Computed values

Q: What does BEEF-vdW give for the point defect Sb(Te) (site 6 of 7) in Mo3VSeTe7 (#156) (1 in 21)?
A: The M_tot per cell is 3.978 μ_B and the maximum site-projected spin moment is 1.232 μ_B.

Task: estimate the r²SCAN result for a neutral As interstitial in In4Al3AsSb6 (Cm) (42-atom cell) (remark: doubtful).
Answer: M_tot per cell 0.498 μ_B and maximum site-projected spin moment 0.060 μ_B